DFT results

Calculations on Rh(CH₂CHCH₂)(CO)₂(ads) → Rh(CH₂CHCH₂)(CO)(ads) + CO(ads) on O-covered Rh(211), initial O coverage 7.5 atoms nm⁻² (1.07 nm² of surface per periodic cell) with harmonic transition-state theory on RPBE//rev-vdW-DF2 (remark: the layer rearranges into a higher form than its reference, and a lower one may exist; may be too fast, as any rise to the separated fragments isn't counted) yield a log10 of the forward rate coefficient in s⁻¹ at 200 °C of 11.3, a log10 of the forward rate coefficient in s⁻¹ at 300 °C of 11.7, a log10 of the forward rate coefficient in s⁻¹ at 400 °C of 12.0 and a decadic logarithm of the reactive sticking coefficient at 300 °C in the absence of blocking by the layer of -6.7. With harmonic transition-state theory on optB88-vdW//rev-vdW-DF2, we obtain for the reaction Si2H6* → 2 SiH3* on Ru/Si-terminated CsCl-type RuSi(110) precovered with 6.2 CO per nm² (0.97 nm² of surface per periodic cell) (remark: the same calculation in rev-vdW-DF2 missed its lab check on clean surfaces' barriers; an adsorbate has partly split; an adsorbed state may be short-lived; it may split as it lands) a log10 of the forward rate coefficient in s⁻¹ at 200 °C of 6.5, a log10 of the forward rate coefficient in s⁻¹ at 300 °C of 7.6 and a log10 of the forward rate coefficient in s⁻¹ at 400 °C of 8.4. Calculations on NH₃* → NH₂* + H* on Mo(321) precovered with 3.6 N(CH₃)₂/nm² (1.11 nm² of surface per periodic cell) with harmonic transition-state theory on optB88-vdW//rev-vdW-DF2 (remark: the same calculation in rev-vdW-DF2 missed its lab check on clean surfaces' barriers) yield a log10 of the forward rate coefficient in s⁻¹ at 200 °C of 7.1, a log10 of the forward rate coefficient in s⁻¹ at 300 °C of 8.1, a log10 of the forward rate coefficient in s⁻¹ at 400 °C of 8.8 and a base-10 logarithm of the per-site reverse rate constant in s⁻¹ at 300 °C and unit coverages of -3.7. Calculations on the reaction Al(CH3CH(CH2)CH3)3* + Ni(tmeda)Cl2* → Al(CH3CH(CH2)CH3)3Cl* + Ni(tmeda)Cl* on Al-terminated Ni2Al3(10-11) (tmeda: tetramethylethylenediamine) with harmonic transition-state theory on rev-vdW-DF2 (remark: this method missed its lab check on barriers; the barrier may be far too high, as the path may not begin at the reactant's lowest pose; only an estimate, as no saddle converged) yield a log10 of the site-normalized forward rate constant in s⁻¹ at unit coverages, 200 °C of 9.0, a log10 of the site-normalized forward rate constant in s⁻¹ at unit coverages, 300 °C of 9.8, a log10 of the site-normalized forward rate constant in s⁻¹ at unit coverages, 400 °C of 10.4 and a base-10 logarithm of the per-site reverse rate constant in s⁻¹ at 300 °C and unit coverages of 6.3.